First-principles data

Within r2SCAN+rVV10, sylvanite AgAuTe4 is found to have a formation energy of -0.1 eV/atom.